rev-vdW-DF2 predicts that the band of the bend of OH bonded to In and Zn (mixed with the Ga-O stretch of O bonded to Ga and Si; the lower in wavenumber of 2 such; one mode per cell) at the reacting site after the step O-H* + O-SiH2(NHtBu)* → (O)2SiH2* + tBuNH2 (earlier: SiH2(NHtBu)2 binds at O-H and loses NHtBu as tBuNH2) on amorphous InGaZnO4 with 6.9 OH/nm² (cell area 1.2 nm²) (remark: such values missed their lab check in r2SCAN+rVV10; one small patch, and a learned potential made the glass; the product may have lower forms; less sure, as it couples to atoms that were held) has a vibrational frequency in the harmonic approximation of 591 cm⁻¹.

r2SCAN+rVV10 gives the band of the rock of CH3 bonded to Hf (the higher in wavenumber of 2 such; one mode per cell) at the reacting site after the step O-H* + HfCp2Me2 → O-Hf(C5H5)2Me* + CH4 on α-cristobalite SiO2(101) with a single-silanol density of 4.9 nm⁻² (cell area 1.6 nm²) (remark: such values missed their lab check in r2SCAN+rVV10; the product may have lower forms) a vibrational frequency in the harmonic approximation of 747 cm⁻¹ and an ω_harm (D in place of H) of 542 cm⁻¹.

r2SCAN+rVV10 gives the band of the antisymmetric deformation of CH3 bonded to Ga (4 modes per cell) at the reacting site after the step GaMe3 → GaMe2* + Me* on clean Ru(0001) surface (cell area 1.0 nm²) (remark: such values missed their lab check in r2SCAN+rVV10; the product may have lower forms) a mean harmonic wavenumber weighted by IR intensity of 1420 cm⁻¹ and an ω_harm (D in place of H) of 1029 cm⁻¹.

rev-vdW-DF2 predicts that the band of the rock of NH2 bonded to Si (4 modes per cell) at the reacting site after the step Mo(CO)6 → Mo(CO)5* + CO on NH2/NH-terminated β-Si3N4(0001) (6.0 NH2 nm⁻², 6.0 NH nm⁻²) (cell area 1.5 nm²) (remark: such values missed their lab check in r2SCAN+rVV10; the product may have lower forms) has a mean harmonic wavenumber weighted by IR intensity of 853 cm⁻¹.

rev-vdW-DF2 predicts that the band of the skeletal bend at N bonded to two C and two Mo (mixed with the antisymmetric Mo-N stretch of N bonded to two C and two Mo; the lower in wavenumber of 2 such; one mode per cell) at the reacting site after the step SiMe3(NMe2) → SiMe3* + NMe2* on Mo(110), with half a layer of O in threefold hollows (2×1) (1.1 nm² cell) (remark: such values missed their lab check in r2SCAN+rVV10; the product may have lower forms) has a vibrational frequency in the harmonic approximation of 450 cm⁻¹.

rev-vdW-DF2 gives the band of the rock of CH2 bonded to Al and C (mixed with the Al-O stretch of OH bonded to Al and Hf; bend of OH bonded to Al and Hf; the higher in wavenumber of 2 such; one mode per cell) at the reacting site after the step O-H* + AlEt3 → O-AlEt2* + C2H6 on hydroxylated (-111) face of monoclinic-phase HfO2 with singly coordinated OH at 2.3 nm⁻² and bridging OH at 2.3 nm⁻² (cell area 1.3 nm²) (remark: such values missed their lab check in r2SCAN+rVV10; the product may have lower forms) a vibrational frequency in the harmonic approximation of 619 cm⁻¹.

DFT (PBEsol) predicts that the band of the scissor of NH2 bonded to Ga (2 modes per cell) at the reacting site before the step N-H* + SiMe3(NMe2) → N-SiMe3* + HNMe2 on GaN(10-10) with all Ga on-top sites singly occupied by NH2 and all N on-top sites by H (cell area 1.0 nm²) has a mean harmonic wavenumber weighted by IR intensity of 1499 cm⁻¹.

r2SCAN meta-GGA gives B on Si's site next to interstitial O in zinc-blende SiGe (F-43m) (an ordered alloy, charge -1, C1 but nearly Cs symmetry, local vibrational mode: the highest of 6, mainly a stretch of Si-O) (remark: the structure may be metastable in r2SCAN) a vibrational frequency in the harmonic approximation of 1032 cm⁻¹, a harmonic wavenumber for a supercell of 64 lattice sites with single-k-point sampling of 1032 cm⁻¹, a harmonic LVM frequency with the defect's ¹⁶O replaced by ¹⁸O of 987 cm⁻¹ and a harmonic wavenumber for ²⁸Si → ³⁰Si substitution at a site 1.60 Å from the O atom of the defect of 1025 cm⁻¹.

r2SCAN meta-GGA predicts that the Si(Ga)-O(P) associate in zinc-blende GaP (charge 0, Cs symmetry, local vibrational mode: the 6th highest of 6, in a phonon gap) (remark: its lab check passed, but had no case like this) has a vibrational frequency in the harmonic approximation of 267 cm⁻¹, a harmonic LVM frequency with the defect's ¹⁶O replaced by ¹⁸O of 267 cm⁻¹ and a harmonic LVM frequency ω with ³⁰Si instead of ²⁸Si as the defect Si atom of 266 cm⁻¹.